First-principles data

With DFT (r2SCAN), we obtain for an In atom (bonded to 5 O; 4.00 Å from the defect) at interstitial H (charge +1; as a hydroxyl; nearest metals In at 2.4 Å, Zn at 2.6 Å, In at 2.6 Å, In at 2.9 Å and Ga at 3.0 Å) in non-crystalline In–Ga–Zn oxide with [In]:[Ga]:[Zn] = 3:1:1 (remark: not checked against measurements; a learned potential made the glass; without the cell's charged background, about 0.2 eV higher per unit of positive charge; with the core hole its sign may differ) an initial-state In 1s binding-energy shift (relative to its element's mean in the defect-free film) of 0.24 eV and an initial-state In 1s binding-energy shift (relative to the same atom without the defect) of 0.20 eV.

Calculations on the reaction SiH(CH3)3* → SiH(CH3)2* + CH3* on Mo(110) precovered with 10.7 F per nm² (1.12 nm² cell) with RPBE//rev-vdW-DF2 (remark: the layer rearranges into a higher form than its reference, and a lower one may exist; the layer has a lower arrangement that the search missed; only an estimate, as no saddle converged) yield an activation barrier from the adsorbed reactant of 2.06 eV.

Calculations on the etch step *AlF2 + HF(g) → *AlF2-F + H (on 1 O), where F is shared with Al (HF splitting its H-F bond; once the site has reacted with 2 HF) on amorphous-phase Al2O3 with a clean, unfunctionalized surface (at a site with one Al that starts bonded to F at 1.67, F at 1.75, O at 1.87, O at 1.89 and O at 1.94 Å, 1.11 nm² cell) with RPBE//r2SCAN+rVV10 (remark: not checked against measurements; one patch of a glass that a learned potential made; other bonds change too) yield an energy of the same dissociation (from the separated reactants to its lowest product found, which may be bonded otherwise than in the equation) of -1.52 eV.

Calculations on an M-phase (P21/c) HfO2 (001) film with 6 layers of metal ions and vacuum on both sides (2×1 cell, bare, doped with 1 Al for Hf and 1 F for O per 53 Å² cell, dopants in the second cation layer) with r2SCAN+rVV10 (remark: not checked against measurements) yield a mean change on doping in the bond vectors of cation layer 1 (counted from the face near the dopants) of 0.12 Å, a mean change on doping in the bond vectors of cation layer 2 (counted from the face near the dopants) of 0.23 Å, a mean change on doping in the bond vectors of cation layer 3 (counted from the face near the dopants) of 0.04 Å, a mean change on doping in the bond vectors of cation layer 4 (counted from the face near the dopants) of 0.01 Å, a mean change on doping in the bond vectors of cation layer 5 (counted from the face near the dopants) of 0.01 Å and a mean change on doping in the bond vectors of cation layer 6 (counted from the face near the dopants) of 0.00 Å.

Calculations on the gas-phase addition W((CH3)3CN)2(N(CH3)2)2 + N2H4 -> W((CH3)3CNH)((CH3)3CN)(N(CH3)2)2(NH2NH) with r2SCAN-D4//ωB97X-D3(BJ) (remark: not checked against measurements) yield a reaction enthalpy at 298 K of -18.4 kJ/mol.

Calculations on Y substituting for Hf at the (100) twin boundary in monoclinic HfO2 (most stable site, charge -1, one solute atom per 1.10 nm²) with DFT (r2SCAN) (remark: no finite-size charge correction) yield a shortest Y-O distance from the solute of 2.17 Å, a Bader charge of the Y solute of 2.24 e and a Voronoi volume of the Y solute of 10.9 Å³.

Calculations on the reaction Co(iPr-amd)* → Co(CH3CH(CH3)NC(CH2)NCH(CH3)CH3)* + H* on Co/Si-terminated CoSi2(110) (iPr-amd: N,N'-diisopropylacetamidinate) with harmonic transition-state theory on rev-vdW-DF2 (remark: this method missed its lab check on barriers; a much lower path may exist) yield a log10 of the forward rate constant in s⁻¹ (200 °C) of -3.9, a log10 of the forward rate constant in s⁻¹ (300 °C) of -1.1, a log10 of the forward rate constant in s⁻¹ (400 °C) of 0.9 and a log10 of the backward rate constant in s⁻¹ (300 °C, per site at unit coverages) of 2.9.

With harmonic transition-state theory on optB88-vdW//rev-vdW-DF2, we obtain for the reaction Cu(P(CH3)3)(Cp)* → Cu(P(CH3)3)* + (Cp)* on Al-terminated θ-CuAl2(001) precovered with 2.7 CH3CH(CH2)CH3 per nm² (1.83 nm² cell) (remark: the same calculation in rev-vdW-DF2 missed its lab check on clean surfaces' barriers; the saddle has no imaginary mode on a rigid slab; the surface itself rearranges; the layer rearranges into a higher form than its reference, and a lower one may exist; the search may have missed a lower arrangement of the layer; may be too fast, as any rise to the separated fragments isn't counted) a log10 of the reaction probability per collision from the gas (300 °C, if the layer doesn't block it) of 0.0.

Calculations on the reaction TiCpCl3* + Si* → TiCpCl2* + SiCl* on Si/Ti-terminated C54-TiSi2(131) (axes a < b < c) with RPBE//rev-vdW-DF2 (remark: this method puts whole depositions too far uphill) yield a reaction energy (each species adsorbed separately) of -0.84 eV.

Calculations on the reaction cyclo[CCCCHCHCH]* → CCHCHCHCC* on Si-terminated tetragonal WSi2(112) precovered with 14.5 Si per nm² (1.24 nm² cell) with r2SCAN+rVV10//rev-vdW-DF2 (remark: the same calculation in rev-vdW-DF2 missed its lab check on clean surfaces' barriers; the surface itself rearranges; the layer rearranges into a lower form than its reference; the search may have missed a lower arrangement of the layer) yield an activation barrier from the adsorbed reactant of 2.45 eV.

Calculations on dicobalt hexacarbonyl tert-butylacetylene adsorbed on Ge(100)-(2×1), with one OH and one H on each dimer, and every OH on the same side of the row (coverage 0.78 per nm², intact) with r2SCAN+rVV10 yield a deformation energy of the surface of 0.05 eV, a deformation energy of the adsorbate of 0.02 eV, an interaction energy of the deformed adsorbate and surface of -0.88 eV and a nonlocal dispersion term of the adsorption energy of -0.58 eV.

Calculations on random substitution of tungsten by magnesium in W (Im-3m, #229) (3.0 per 100 lattice sites) with r2SCAN on PBEsol geometries yield a density of states at the Fermi level of 0.39 states/(eV atom).

Calculations on wurtzite AlN with Ca on 8.33% of the cation sites and Hf on 8.33% of the cation sites ((0001) film at +3% biaxial strain, one quasi-random Al40Ca4Hf4N48 cell, uniform polarization reversal through the layered hexagonal structure) with r2SCAN+rVV10 (remark: this method missed its lab check; real films switch at far lower fields) yield an intrinsic coercive field from the path's steepest slope (forward) of 19.1 MV/cm and an intrinsic coercive field from the path's steepest slope (backward) of 18.5 MV/cm.

With DD-PBE0, we obtain for interstitial F in non-crystalline Ga2O3 (Fermi level at the conduction band minimum, against ½F2) (remark: a learned potential made the glass; not checked against measurements) a standard deviation over sites of the formation energy (charge -1) of 0.28 eV.

With transition-state theory on RPBE with r2SCAN+rVV10's prefactor, we obtain for an adsorbed Cu monomer on a pseudomorphic Au double layer on Ru(0001) (remark: not checked against measurements; the adatom is metastable, as it's lower once it enters or rearranges the surface; the added element's arrangement is assumed; the prefactor is assumed, and may be tenfold off) a rate per path of exchange with a surface atom (25 °C) of 9.6 s⁻¹, a rate per path of exchange with a surface atom (100 °C) of 1900 s⁻¹, a rate per path of exchange with a surface atom (250 °C) of 810000 s⁻¹ and a rate per path of exchange with a surface atom (400 °C) of 2.3e+07 s⁻¹.

Calculations on an O atom (bonded to 1 In, 2 Ga and 1 Zn; 2.93 Å from the defect) at interstitial H (charge -1; as H on metal; nearest metals In at 1.8 Å, Ga at 2.0 Å, Zn at 2.0 Å, Ga at 2.8 Å and Ga at 3.1 Å) in non-crystalline In–Ga–Zn oxide with [In]:[Ga]:[Zn] = 3:2:1 with DFT (r2SCAN) (remark: such values missed their lab check; a learned potential made the glass; usually not the lowest form at this charge) yield a quadrupole coupling C_Q of ¹⁷O of 2.33 MHz and a field-gradient asymmetry η of 0.63.

Calculations on adsorbed Al(CH3)2 on Al-terminated Al3Ta(110) carrying 17.9 pre-adsorbed Ta per nm² (1.4 nm² cell) with rev-vdW-DF2 yield a net Bader charge on the adsorbate of -0.49 e, a work function change on adsorption of -0.38 eV and a highest harmonic wavenumber of the adsorbate of 2928 cm-1.

Calculations on a free-standing (111) slab of polar orthorhombic (Pca21) ZrO2 with 6 cation layers (polar axis c, 1×2 cell, with 2 × (OH⁻ added on the positive face and H⁺ added on the negative face), doped with 1 Si for Zr per 92 Å² cell, dopants in the outermost cation layer at the polarization's negative face) with PBEsol on r2SCAN+rVV10 geometries (remark: the same calculation in r2SCAN+rVV10 missed its lab check) yield a segregation energy from the film's middle (negative if favorable) of -1.208 eV per Si.

Calculations on the etch step XeF2(g) → F (held as an anion, near the surface but with no covalent bond to it) + F (on 3 Mo) + Xe (near the surface, with no covalent bond to it) (XeF2 breaking its Xe-F bond) on monolayer MoS2, with one top S in 16 missing (1.40 nm² cell) with HSE06-D3(BJ)//r2SCAN+rVV10 (remark: not checked against measurements; its electronic state is in doubt) yield a reaction energy (from the separated reactants to the product) of -2.17 eV.

Calculations on an Al atom (in C4H10AlO; bonded to O and C, and to 2 O of the surface) of the adsorbed product of the step O-H* + AlMe2(OiPr) → O-AlMe(OiPr)* + CH4 on amorphous SiO2 with 4.1 OH per nm² (coverage 0.69 per nm²) with PBEsol ΔSCF on r2SCAN+rVV10 geometries (remark: not checked against measurements; one small patch, and a learned potential made the glass; the surface is metastable, as it has a lower form; the product may have lower forms) yield a core-level Al 2p3/2 binding-energy shift (relative to Al bonded to O and 2 C in gaseous AlMe2(OiPr)) of 0.11 eV.

With optB86b-vdW on r2SCAN geometries, we obtain for dissolved Rh in Cu (Fm-3m) (remark: the same calculation in r2SCAN missed its lab check on differences between solutes) an equilibrium activation energy of diffusion by vacancies, from its most stable site of 2.32 eV.

With G0W0@ωB97X-D3(BJ)//ωB97X-D3(BJ), we obtain for gaseous MoOCl3 (name: trichlorooxomolybdenum) (remark: not checked against measurements) a binding energy of occupied level 7 (counted from the highest, with levels of like energy grouped) of 13.1 eV, a binding energy of occupied level 8 (counted from the highest, with levels of like energy grouped) of 13.7 eV, a binding energy of occupied level 9 (counted from the highest, with levels of like energy grouped) of 14.0 eV, a binding energy of occupied level 10 (counted from the highest, with levels of like energy grouped) of 14.2 eV, a binding energy of occupied level 11 (counted from the highest, with levels of like energy grouped) of 14.2 eV and a binding energy of occupied level 12 (counted from the highest, with levels of like energy grouped) of 15.2 eV.

Calculations on a metal-ferroelectric-metal stack of (001)-oriented Pca2_1 ZrO2 and Co-terminated CoSi2(001) at zero bias (8 cation planes thick, fluorite-type CoSi2 strained to fit the film, abrupt single-domain model, polarization counted from cubic fluorite, polarized from bottom to top, with one O moved from the film's outermost layer into the electrode at the top interface, one per 53 Å², neutral cell) with RPBE on r2SCAN+rVV10 geometries (remark: the same calculation in r2SCAN+rVV10 missed its lab check) yield an energy to move that O into the electrode of 3.11 eV.

Calculations on the aqueous cleavage of the Y-O bond of Y(OH)2(H2O)-OSi(OH)3 (a cluster model of a silicate of Y) by water (3 further explicit waters, in pure water, hydrolysis) with PBE0-D3(BJ)/SMD//B3LYP-D4 (remark: this method missed its lab check; includes the metal's uptake of water; the metal may hold too few waters; forms with a further bridge, which can be much lower, were left out) yield a Gibbs energy of the transition state relative to the separated reactants (Y-O breaks, 25 °C) of -6.4 kJ/mol.